First-principles data

CCSD(T) at the basis limit predicts that FH2Si–Cl bond insertion by GeH(NH2) has a binding energy (BE) of the intermediate complex of 10.88 kJ/mol, a ΔE‡_ins of 51.40 kJ/mol and an energy of reaction of -54.75 kJ/mol.